Simulation summary

Within LDA (SIESTA, on a learned potential's structure, single-ζ), a Σ5(310) GB in Mo with interstitial S at site 3 is found to have a specific resistance γR of 1.191 fΩ m².
O2 on Rh(111) in the presence of 1/2 ML of O adatoms was studied in HSE06 (VASP), where its activation barrier for dissociation of O2 equals 0.32 eV, its dissociative adsorption energy of O2 equals -1.65 eV and its work function of the surface before the arrival of O2 equals 6.63 eV.
Within r²SCAN, a Σ9(114) coincidence-site-lattice boundary in copper hosting oxygen in interstitial cavity no. 1 is found to have a grain boundary segregation energy per defect of -0.718 eV, a grain boundary energy of 0.308 J/m2, an excess free volume of 0.486 Å and a specific resistance γR of 0.4194 fΩ m².
Within PET-MAD (a learned potential), oxygen on Ag(111) at +1% strain is found to have an adsorption energy of oxygen at a coverage of 1/4 ML of -1.49 eV, an O adsorption energy (θ = 1/4 → 1/2 ML) of -0.276 eV, an oxygen adsorption energy for the coverage step from 1/2 to 1 ML of 1.05 eV and a perpendicular O–substrate stretch at θ = 1/4 ML of 359 cm^-1.
Within a tunnelling model on r²SCAN (our DFT code, on VASP's structure), Sn_i in the a-Ti0.50Si0.50 layer of a contact to Si (site 1, coordination 4 Ti + 5 Si, sample 23) is found to have a log base 10 of the area-specific contact resistance in Ω cm² of -9.36.
a single palladium hop in the amorphous SiO2 network (model D) along Si(IV)-O-Si(IV) unit 18 with a bridging angle of 124° was studied in PET-MAD (a learned potential), where its energy of formation relative to the atom in the silicon crystal equals 3.56 eV and its migration energy equals 0.112 eV.
O/Al(111) (ε = +6%) was studied in PET-MAD (a learned potential), where its adsorption energy of oxygen at a coverage of 1/4 ML equals -5.40 eV, its O adsorption energy (θ = 1/4 → 1/2 ML) equals -5.84 eV, its oxygen adsorption energy for the coverage step from 1/2 to 1 ML equals -6.40 eV and its perpendicular O–substrate stretch at θ = 1/4 ML equals 352 cm^-1.
Within LDA (CP2K, on a learned potential's structure), a Σ19(116) grain boundary in Cu with C in hole 1 and S in hole 2 and C for its roomy atom and S for its tight atom is found to have a specific resistance γR of 0.6971 fΩ m².